Simulation summary

PBEsol + harmonic transition-state theory on rescaled r2SCAN geometries and vibrations predicts that C diffusing interstitially in NiSi (Pnma) (transport along [010], the axis of lowest mobility) (remark: not checked against measurements; one hop wasn't confirmed by a DFT saddle, so a barrier may be higher; reaching this path from the most stable site may cost more) has a log₁₀ D (D in m²/s) at 100 °C of -18.7, a log₁₀ D (D in m²/s) at 400 °C of -13.2, a log₁₀ D (D in m²/s) at 800 °C of -10.7, an activation energy for diffusion from the Arrhenius slope at 400 °C of 0.91 eV and a log10 of the diffusion pre-exponential factor D$_{0}$ (m²/s) at 400 °C of -6.4. r2SCAN + harmonic transition-state theory gives a single Ar atom inserted into amorphous Ta$_{36}$Si$_{14}$N$_{50}$ (averaged over the simulated samples, no tunneling contribution) (remark: not checked against measurements; one hop may have a higher saddle; mostly host atoms move at a saddle, so the prefactor is poor; the glass itself settled at a site, which makes this unsure; the chain of hops may not join up in DFT; leaves out a cell with no converged saddle; for H in metallic glasses such barriers are mostly above the measured ones; a learned potential made the glass; may be off by several orders of magnitude) a log10 diffusivity (m²/s, 25 °C) of -91.0, a log10 diffusivity (m²/s, 100 °C) of -74.1 and a log10 diffusivity (m²/s, 400 °C) of -44.1. PBEsol + harmonic transition-state theory on rescaled r2SCAN geometries and vibrations gives Cl diffusing interstitially in Ta$_{2}$C (P$\bar{3}$m1) (Cl on the C site with that atom kicked out in the ground state, along the fastest diffusion direction, in the (001) plane) (remark: not checked against measurements; the lowest interstitial has a host atom off its site, which may take a high barrier to reach; in the undisturbed crystal it would dissolve less, bind to vacancies more strongly and perhaps move faster; one saddle of the network is mostly a move of host atoms, with an assumed prefactor; one hop wasn't confirmed by a DFT saddle, so a barrier may be higher; most of the impurity would be trapped at vacancies, so a measured diffusivity would be lower; reaching this path from the most stable site may cost more) a log₁₀ D (D in m²/s) at 100 °C of -43.2, a log₁₀ D (D in m²/s) at 400 °C of -27.2, a log₁₀ D (D in m²/s) at 800 °C of -19.9, an activation energy for diffusion from the Arrhenius slope at 400 °C of 2.65 eV and a log10 of the diffusion pre-exponential factor D$_{0}$ (m²/s) at 400 °C of -7.4. RPBE + harmonic transition-state theory on rescaled r2SCAN geometries and vibrations predicts that a single Cl atom inserted into amorphous Ta$_{75}$Si$_{25}$ (averaged over the simulated samples, no tunneling contribution) (remark: not checked against measurements; a most stable site has a host atom moved to another place, and a lower one may have been missed; the glass itself settled at a site, which makes this unsure; for H in metallic glasses such barriers are mostly above the measured ones; a learned potential made the glass; may be off by several orders of magnitude) has a log10 diffusivity (m²/s, 25 °C) of -43.4, a log10 diffusivity (m²/s, 100 °C) of -36.0 and a log10 diffusivity (m²/s, 400 °C) of -22.9. PBEsol + harmonic transition-state theory on rescaled r2SCAN geometries and vibrations predicts that He diffusing interstitially in RuO$_{2}$ (P4$_{2}$/mnm) (along the [001] axis of maximum diffusivity) (remark: not checked against measurements; run without spin, though r2SCAN would give the crystal moments; rough, as the barrier is comparable to kT) has a log₁₀ D (D in m²/s) at 100 °C of -7.8, a log₁₀ D (D in m²/s) at 400 °C of -7.4, a log₁₀ D (D in m²/s) at 800 °C of -7.2, an activation energy for diffusion from the Arrhenius slope at 400 °C of 0.07 eV and a log10 of the diffusion pre-exponential factor D$_{0}$ (m²/s) at 400 °C of -6.8. r2SCAN + harmonic transition-state theory predicts that P migration by the interstitial mechanism in IrO2 (P42/mnm) (in the slowest direction, within the (001) plane) (remark: not checked against measurements; one saddle of the network is mostly a move of host atoms, with an assumed prefactor; most of the impurity would be trapped at vacancies, so a measured diffusivity would be lower; reaching this path from the most stable site may cost more) has a log₁₀ D (D in m²/s) at 100 °C of -45.7, a log₁₀ D (D in m²/s) at 400 °C of -28.0, a log₁₀ D (D in m²/s) at 800 °C of -19.8, an activation energy for diffusion from the Arrhenius slope at 400 °C of 2.94 eV and a log10 of the diffusion pre-exponential factor D$_{0}$ (m²/s) at 400 °C of -6.0. r2SCAN + harmonic transition-state theory predicts that O diffusing interstitially in Re (P6$_{3}$/mmc) (in the (001) plane, where transport is slowest) (remark: this method missed its lab check on diffusivities; reaching this path from the most stable site may cost more) has a log₁₀ D (D in m²/s) at 100 °C of -26.6, a log₁₀ D (D in m²/s) at 400 °C of -17.5, a log₁₀ D (D in m²/s) at 800 °C of -13.2, an activation energy for diffusion from the Arrhenius slope at 400 °C of 1.52 eV and a log10 of the diffusion pre-exponential factor D$_{0}$ (m²/s) at 400 °C of -6.1. PBEsol + harmonic transition-state theory on rescaled r2SCAN geometries and vibrations gives an extra B atom in amorphous WSi2 (mean over cells, no tunneling) (remark: not checked against measurements; a site's energy may be too low, if the glass itself settled; the glass itself settled at a site, which makes this unsure; a most stable site has a host atom moved to another place, and a lower one may have been missed; for H in metallic glasses such barriers are mostly above the measured ones; a learned potential made the glass; may be off by several orders of magnitude) a log10 diffusivity (m²/s, 25 °C) of -38.3, a log10 diffusivity (m²/s, 100 °C) of -32.0 and a log10 diffusivity (m²/s, 400 °C) of -20.7.